First-principles data

Formula	Space group	Functional	Density [g/cm3]	E_coh [eV per atom]
KInS₂	R-3m	r2SCAN	3.78	3.41